Simulation summary

When orthorhombic BaY2Te4 (#62) is calculated with DFT-HSE06, the net magnetic moment is 0.0 μB per atom.